We ran GGA-PBE on a sheet of VReSe2S2 (+1% uniaxial strain in its plane, at right angles to a shortest lattice vector, other dimensions held) (remark: doubtful) and found that its E_vac − E_VBM is 5.3 eV. When a sheet of NiO8Cl2 (in-plane strain: +1%, biaxial) is calculated with RPBE+U, the E_vac − E_VBM is 8.8 eV. When a sheet of tungsten(IV) selenide is calculated with HSEsol, the E_vac − E_VBM is 5.6 eV. When a sheet of zinc monoxide (in-plane strain: +0.75%, biaxial) is calculated with r²SCAN, the E_vac − E_VBM is 4.4 eV. When a sheet of ordered AlTe0.5Se0.5 is calculated with HSE06 (remark: doubtful), the E_vac − E_VBM is 5.8 eV. When a sheet of zirconium disulphide (in-plane strain: -1.5%, biaxial) is calculated with WC, the E_vac − E_VBM is 6.9 eV. When a sheet of NbS2Br2 is calculated with r²SCAN, the E_vac − E_VBM is 5.9 eV. When a sheet of molybdenum(IV) telluride is calculated with GGA-PBE, the E_vac − E_VBM is 4.7 eV.